First-principles data

When Pd2AgAs (Fm-3m) (on the lattice of Pd2AgSb) is calculated with r²SCAN, the theoretical energy band gap is 0.0 eV.
When Ga2Al3P2As3 (R3m) is calculated with HSE06, the theoretical energy band gap is 2.0 eV.